DFT results

| Crystal | Space group | System | Theory | Remark | Result |
|---|---|---|---|---|---|
| SnPb2Mg2Se5 | I4/mmm, no. 139 | - | MGGAC | - | electron effective mass 0.16 m_e |
| CrW3C2N2 | P3m1 | - | PBEsol+DMFT | - | largest lasting moment of a d shell in the paramagnet 0.187 μB; largest instantaneous moment of a d shell 1.924 μB; mass enhancement of the quasiparticles 1.108 |
| trilead tetraoxide (Pb3O4) | Pbam, no. 55 | -1% biaxial strain in the (001) plane | DFT-HSE06 | - | electron effective mass 0.47 m_e |
| W2La8Te4SeS | C2/m, no. 12 | - | r2SCAN+SOC | doubtful: it includes the strain energy of another functional's geometry | formation energy -1.13 eV/atom |
| Al6AgCuLa6Si4 | P-62m, no. 189 | - | PET-MAD-S 1.6 (machine-learned potential) | - | lowest optical phonon at the zone centre (negative if imaginary) 62.28 cm⁻¹ |
| MnCo2Zn3 | Cmmm | +1% biaxial strain in the (001) plane | DFT-PBEsol | - | longest distance from Co to its first shell of neighbours 2.594 Å; strain normal to the (001) plane -1.431 % |
| MoWS3Se | - | 2D sheet, +2% uniaxial strain in its plane, at right angles to a shortest lattice vector | revTPSS | doubtful | ionization potential 5.89 eV |
| RbKZnTe | F-43m | - | DFT-PBEsol | - | shear modulus (Hill average) 7.56 GPa; Young's modulus (Hill average) 19.42 GPa; elastic constant C11 22.01 GPa; elastic constant C12 11.52 GPa; elastic constant C44 9.66 GPa |
| Ga2In2BAs5 | C2, no. 5 | - | DFT-PBEsol | doubtful: it relaxed to a cell whose proportions differ from the given one's by over 8% | volume 22.8 Å³/atom |
| NiCoPt4 | P4/nmm, no. 129 | +4.5% shear strain between [110] and [001] | DFT-HSE06 | - | magnetic moment 0.74 μB/atom |
| Al8P5Bi3 | Amm2, no. 38 | - | DFT-PBEsol | - | formation energy -0.23 eV/atom |
| Au2LaSi2 | P4/nmm, no. 129 | - | BEEF-vdW | - | formation energy -0.54 eV/atom |
| Al2GeSe | I-42d | -2.4% biaxial strain in the (001) plane | SevenNet-0 (machine-learned potential) | - | energy relative to the unstrained cell 5.394 meV/atom; mean in-plane stress, positive in tension -1.519 GPa |
| ZnNi8 | I4/mmm, no. 139 | -1% uniaxial strain along [110] | DFT-PBEsol | - | mean transverse strain 0.387 % |
| V8N | P4_2/mnm, no. 136 | - | HISS | - | density of states within about 0.4 eV of the Fermi level 0.627 states/eV per atom |
| Ni12Pt3Mn | P4/mmm, no. 123 | - | PET-OMat-S (machine-learned potential) | - | shear modulus (Hill average) 86.96 GPa; Young's modulus (Hill average) 227.0 GPa; elastic constant C11 268.0 GPa; elastic constant C12 159.3 GPa; elastic constant C13 157.2 GPa; elastic constant C33 265.1 GPa |